Simulation summary

When polar Pca2₁ Hf0.5Zr0.5O2 containing Zn on 3.12% of cation sites together with compensating O-site vacancies on 1.56% of O sites ((001) film at -2% biaxial strain, one quasi-random Zr16Hf15ZnO63 cell) is calculated with r2SCAN+rVV10, the mean bond length of Hf is 2.113 Å.